crystal & space group & case & method & result & lab value \\
\hline
Cu5MgGe2O8 & C2/m & temperature: 300 & Boltzmann equation in PET-MAD, on a structure that the potential relaxed and DFT didn't & mean lattice thermal conductivity at 300 K by the Boltzmann equation in a learned potential 14.09 W/(m K); mean lattice thermal conductivity with one isotope of each element at 300 K by the Boltzmann equation in a learned potential 14.54 W/(m K); mean width of the phonons, as a share of their frequency, at 300 K by the Boltzmann equation in a learned potential 1.50 %; share of the lattice thermal conductivity that is tunnelling between modes at 300 K by the Boltzmann equation in a learned potential 3.00 %; share of the heat-carrying phonons' scattering that is by four-phonon collisions at 300 K by the Boltzmann equation in a learned potential 14.0 %; free path beyond which half of the heat is carried at 300 K by the Boltzmann equation in a learned potential 58.5 nm & - \\
F4 Mg1 Zn1 & Cmmm & temperature: 300 & Boltzmann equation in PET-MAD, on a structure that the potential relaxed and DFT didn't & mean lattice thermal conductivity at 300 K by the Boltzmann equation in a learned potential 10.20 W/(m K); lattice thermal conductivity in its best direction at 300 K by the Boltzmann equation in a learned potential 13.92 W/(m K); lattice thermal conductivity in its worst direction at 300 K by the Boltzmann equation in a learned potential 8.30 W/(m K); ratio of the best direction's lattice thermal conductivity to the worst's at 300 K by the Boltzmann equation in a learned potential 1.68; mean lattice thermal conductivity with one isotope of each element at 300 K by the Boltzmann equation in a learned potential 10.33 W/(m K); mean width of the phonons, as a share of their frequency, at 300 K by the Boltzmann equation in a learned potential 2.30 % & - \\
Hf2 O6 Pt1 & P4_2/mnm & temperature: 300 & Boltzmann equation in PET-MAD, on a structure that the potential relaxed and DFT didn't & mean lattice thermal conductivity at 300 K by the Boltzmann equation in a learned potential 17.40 W/(m K); lattice thermal conductivity in its best direction at 300 K by the Boltzmann equation in a learned potential 18.17 W/(m K); lattice thermal conductivity in its worst direction at 300 K by the Boltzmann equation in a learned potential 17.02 W/(m K); ratio of the best direction's lattice thermal conductivity to the worst's at 300 K by the Boltzmann equation in a learned potential 1.07; mean lattice thermal conductivity with one isotope of each element at 300 K by the Boltzmann equation in a learned potential 17.50 W/(m K); mean width of the phonons, as a share of their frequency, at 300 K by the Boltzmann equation in a learned potential 1.18 % & - \\
Ag1 Al1 Cs1 In1 Te4 & P3_1 & temperature: 300 & Boltzmann equation in PET-MAD, on a structure that the potential relaxed and DFT didn't & mean lattice thermal conductivity at 300 K by the Boltzmann equation in a learned potential 0.61 W/(m K); lattice thermal conductivity in its best direction at 300 K by the Boltzmann equation in a learned potential 0.62 W/(m K); lattice thermal conductivity in its worst direction at 300 K by the Boltzmann equation in a learned potential 0.60 W/(m K); ratio of the best direction's lattice thermal conductivity to the worst's at 300 K by the Boltzmann equation in a learned potential 1.02; mean lattice thermal conductivity with one isotope of each element at 300 K by the Boltzmann equation in a learned potential 0.61 W/(m K); mean width of the phonons, as a share of their frequency, at 300 K by the Boltzmann equation in a learned potential 3.90 % & - \\
Be2 S3 Zn1 & I-4m2 & temperature: 300 & Boltzmann equation in PET-MAD, on a structure that the potential relaxed and DFT didn't & mean lattice thermal conductivity at 300 K by the Boltzmann equation in a learned potential 32.59 W/(m K); lattice thermal conductivity in its best direction at 300 K by the Boltzmann equation in a learned potential 38.64 W/(m K); lattice thermal conductivity in its worst direction at 300 K by the Boltzmann equation in a learned potential 20.48 W/(m K); ratio of the best direction's lattice thermal conductivity to the worst's at 300 K by the Boltzmann equation in a learned potential 1.89; mean lattice thermal conductivity with one isotope of each element at 300 K by the Boltzmann equation in a learned potential 34.48 W/(m K); mean width of the phonons, as a share of their frequency, at 300 K by the Boltzmann equation in a learned potential 0.56 % & - \\
In2 S1 Te4 & P-1 & temperature: 300 & Boltzmann equation in PET-MAD, on a structure that the potential relaxed and DFT didn't & mean lattice thermal conductivity at 300 K by the Boltzmann equation in a learned potential 1.30 W/(m K); lattice thermal conductivity in its best direction at 300 K by the Boltzmann equation in a learned potential 2.99 W/(m K); lattice thermal conductivity in its worst direction at 300 K by the Boltzmann equation in a learned potential 0.26 W/(m K); ratio of the best direction's lattice thermal conductivity to the worst's at 300 K by the Boltzmann equation in a learned potential 11.71; mean lattice thermal conductivity with one isotope of each element at 300 K by the Boltzmann equation in a learned potential 1.32 W/(m K); mean width of the phonons, as a share of their frequency, at 300 K by the Boltzmann equation in a learned potential 2.30 % & - \\
Ge1 Te2 & I4_1/acd & temperature: 300 & Boltzmann equation in PET-MAD, on a structure that the potential relaxed and DFT didn't & mean lattice thermal conductivity at 300 K by the Boltzmann equation in a learned potential 0.31 W/(m K); lattice thermal conductivity in its best direction at 300 K by the Boltzmann equation in a learned potential 0.37 W/(m K); lattice thermal conductivity in its worst direction at 300 K by the Boltzmann equation in a learned potential 0.28 W/(m K); ratio of the best direction's lattice thermal conductivity to the worst's at 300 K by the Boltzmann equation in a learned potential 1.31; mean lattice thermal conductivity with one isotope of each element at 300 K by the Boltzmann equation in a learned potential 0.31 W/(m K); mean width of the phonons, as a share of their frequency, at 300 K by the Boltzmann equation in a learned potential 1.88 % & - \\
ZnGa2GeN4 & I-4 & temperature: 300 & Boltzmann equation in PET-MAD, on a structure that the potential relaxed and DFT didn't & mean lattice thermal conductivity at 300 K by the Boltzmann equation in a learned potential 85.56 W/(m K); lattice thermal conductivity in its best direction at 300 K by the Boltzmann equation in a learned potential 86.48 W/(m K); lattice thermal conductivity in its worst direction at 300 K by the Boltzmann equation in a learned potential 83.73 W/(m K); ratio of the best direction's lattice thermal conductivity to the worst's at 300 K by the Boltzmann equation in a learned potential 1.03; mean lattice thermal conductivity with one isotope of each element at 300 K by the Boltzmann equation in a learned potential 96.58 W/(m K); mean width of the phonons, as a share of their frequency, at 300 K by the Boltzmann equation in a learned potential 0.33 % & - \\
Pt1 Se1 & P4_2/mmc & temperature: 300 & Boltzmann equation in PET-MAD, on a structure that the potential relaxed and DFT didn't & mean lattice thermal conductivity at 300 K by the Boltzmann equation in a learned potential 38.91 W/(m K); lattice thermal conductivity in its best direction at 300 K by the Boltzmann equation in a learned potential 41.60 W/(m K); lattice thermal conductivity in its worst direction at 300 K by the Boltzmann equation in a learned potential 33.54 W/(m K); ratio of the best direction's lattice thermal conductivity to the worst's at 300 K by the Boltzmann equation in a learned potential 1.24; mean lattice thermal conductivity with one isotope of each element at 300 K by the Boltzmann equation in a learned potential 40.07 W/(m K); mean width of the phonons, as a share of their frequency, at 300 K by the Boltzmann equation in a learned potential 0.30 % & - \\
As1 Cr1 Ge1 O6 & P312 & temperature: 300 & Boltzmann equation in PET-OMat, on a structure that the potential relaxed and DFT didn't & mean lattice thermal conductivity at 300 K by the Boltzmann equation in a learned potential 20.50 W/(m K); lattice thermal conductivity in its best direction at 300 K by the Boltzmann equation in a learned potential 21.96 W/(m K); lattice thermal conductivity in its worst direction at 300 K by the Boltzmann equation in a learned potential 17.57 W/(m K); ratio of the best direction's lattice thermal conductivity to the worst's at 300 K by the Boltzmann equation in a learned potential 1.25; mean lattice thermal conductivity with one isotope of each element at 300 K by the Boltzmann equation in a learned potential 20.91 W/(m K); mean width of the phonons, as a share of their frequency, at 300 K by the Boltzmann equation in a learned potential 0.95 % & - \\
Co1 Mg1 Pd1 Sb2 Ta1 & I2_12_12_1 & temperature: 300 & Boltzmann equation in PET-MAD, on a structure that the potential relaxed and DFT didn't & mean lattice thermal conductivity at 300 K by the Boltzmann equation in a learned potential 5.86 W/(m K); lattice thermal conductivity in its best direction at 300 K by the Boltzmann equation in a learned potential 6.38 W/(m K); lattice thermal conductivity in its worst direction at 300 K by the Boltzmann equation in a learned potential 5.38 W/(m K); ratio of the best direction's lattice thermal conductivity to the worst's at 300 K by the Boltzmann equation in a learned potential 1.19; mean lattice thermal conductivity with one isotope of each element at 300 K by the Boltzmann equation in a learned potential 5.90 W/(m K); mean width of the phonons, as a share of their frequency, at 300 K by the Boltzmann equation in a learned potential 1.00 % & - \\
Ni2 O6 Se1 Zn1 & R-3 & temperature: 300 & Boltzmann equation in PET-OMat, on a structure that the potential relaxed and DFT didn't & mean lattice thermal conductivity at 300 K by the Boltzmann equation in a learned potential 4.46 W/(m K); lattice thermal conductivity in its best direction at 300 K by the Boltzmann equation in a learned potential 5.75 W/(m K); lattice thermal conductivity in its worst direction at 300 K by the Boltzmann equation in a learned potential 1.87 W/(m K); ratio of the best direction's lattice thermal conductivity to the worst's at 300 K by the Boltzmann equation in a learned potential 3.07; mean lattice thermal conductivity with one isotope of each element at 300 K by the Boltzmann equation in a learned potential 4.53 W/(m K); mean width of the phonons, as a share of their frequency, at 300 K by the Boltzmann equation in a learned potential 2.22 % & - \\
Bi1 Hf1 In1 Ni2 Zr1 & R3m & temperature: 300 & Boltzmann equation in PET-MAD, on a structure that the potential relaxed and DFT didn't & mean lattice thermal conductivity at 300 K by the Boltzmann equation in a learned potential 8.44 W/(m K); lattice thermal conductivity in its best direction at 300 K by the Boltzmann equation in a learned potential 8.65 W/(m K); lattice thermal conductivity in its worst direction at 300 K by the Boltzmann equation in a learned potential 8.01 W/(m K); ratio of the best direction's lattice thermal conductivity to the worst's at 300 K by the Boltzmann equation in a learned potential 1.08; mean lattice thermal conductivity with one isotope of each element at 300 K by the Boltzmann equation in a learned potential 8.52 W/(m K); mean width of the phonons, as a share of their frequency, at 300 K by the Boltzmann equation in a learned potential 0.80 % & - \\
Mg1 O3 Si1 & R-3 & temperature: 300 & Boltzmann equation in PET-MAD, on a structure that the potential relaxed and DFT didn't & mean lattice thermal conductivity at 300 K by the Boltzmann equation in a learned potential 23.28 W/(m K); lattice thermal conductivity in its best direction at 300 K by the Boltzmann equation in a learned potential 25.55 W/(m K); lattice thermal conductivity in its worst direction at 300 K by the Boltzmann equation in a learned potential 18.75 W/(m K); ratio of the best direction's lattice thermal conductivity to the worst's at 300 K by the Boltzmann equation in a learned potential 1.36; mean lattice thermal conductivity with one isotope of each element at 300 K by the Boltzmann equation in a learned potential 23.74 W/(m K); mean width of the phonons, as a share of their frequency, at 300 K by the Boltzmann equation in a learned potential 0.94 % & Mg1 O3 Si1 (enstatite, Pbca): thermal conductivity = 4.34 W/(m K) (293 K) \\
Li2BeSiS4 & I-4 & temperature: 300 & Boltzmann equation in PET-MAD, on a structure that the potential relaxed and DFT didn't & mean lattice thermal conductivity at 300 K by the Boltzmann equation in a learned potential 13.25 W/(m K); lattice thermal conductivity in its best direction at 300 K by the Boltzmann equation in a learned potential 13.56 W/(m K); lattice thermal conductivity in its worst direction at 300 K by the Boltzmann equation in a learned potential 12.64 W/(m K); ratio of the best direction's lattice thermal conductivity to the worst's at 300 K by the Boltzmann equation in a learned potential 1.07; mean lattice thermal conductivity with one isotope of each element at 300 K by the Boltzmann equation in a learned potential 13.49 W/(m K); mean width of the phonons, as a share of their frequency, at 300 K by the Boltzmann equation in a learned potential 0.68 % & - \\
O5 Ti1 W1 & C2/m & temperature: 300 & Boltzmann equation in PET-MAD, on a structure that the potential relaxed and DFT didn't & mean lattice thermal conductivity at 300 K by the Boltzmann equation in a learned potential 6.31 W/(m K); lattice thermal conductivity in its best direction at 300 K by the Boltzmann equation in a learned potential 9.04 W/(m K); lattice thermal conductivity in its worst direction at 300 K by the Boltzmann equation in a learned potential 4.07 W/(m K); ratio of the best direction's lattice thermal conductivity to the worst's at 300 K by the Boltzmann equation in a learned potential 2.22; mean lattice thermal conductivity with one isotope of each element at 300 K by the Boltzmann equation in a learned potential 6.32 W/(m K); mean width of the phonons, as a share of their frequency, at 300 K by the Boltzmann equation in a learned potential 3.11 % & - \\